Calculated properties

half-Heusler LiZnP, +2.25% [110] uniaxial strain | DFT (PBEsol) | hole mass (harmonic mean over directions) 0.221 m_e | energy relative to the unstrained cell 2.977 meV/atom | uniaxial stress, positive in tension 2.845 GPa
h-BN, uniaxially strained by -3% along [11-20], zero transverse strain | GFN1-xTB (tight binding) (remark: doubtful) | hole mass (harmonic mean over directions) 1.216 m_e
SiO2 [Ima2, no. 46], +1% isotropic strain within the (001) plane | revPBE+D3 (remark: doubtful: it relaxed to a cell whose proportions differ from the given one's by over 8%) | hole mass (harmonic mean over directions) 3.247 m_e | energy relative to the unstrained cell 1.635 meV/atom | mean in-plane stress, positive in tension 1.515 GPa
Si3GeN4SeO [P1, no. 1] | PBE+D3(BJ) (remark: doubtful) | hole mass (harmonic mean over directions) 2.966 m_e
GaAl3As3Sb [Cm, no. 8] | DFT-LDA | hole mass (harmonic mean over directions) 0.179 m_e
antifluorite Li2Te, under 1 GPa pressure | TASK | hole mass (harmonic mean over directions) 0.556 m_e
ScYO3 [R32] | DFT (PBE) (remark: doubtful) | hole mass (harmonic mean over directions) 1.947 m_e
GeSn5N8 [Pm] | GLLB-SC (remark: doubtful) | hole mass (harmonic mean over directions) 2.447 m_e